At the r2SCAN on HSE06 geometries level, Al substituting for In adjacent to Mo substituting for In (Al(In)–Mo(In)) in bixbyite In2O3 (charge +2, spin 1/2, on the In site with 6 O at a mean 2.18 Å and the In site with 6 O at a mean 2.19 Å, about C1 symmetry, nucleus: In with 6 O at 2.11 to 2.27 Å, 3.34 Å from the atom with the most spin) shows a ¹¹⁵In nuclear quadrupole coupling constant of 129 MHz and a Voronoi spin population of the atom of 0.012 electrons.